Calculated properties

crystal; symmetry; theory; remark; mean atomic volume [Å³/atom]
vanadium iron nitride VFe3N; Pm-3m; PBE; doubtful; 11
indium aluminum oxide InAlO3; Cc; PBE; -; 15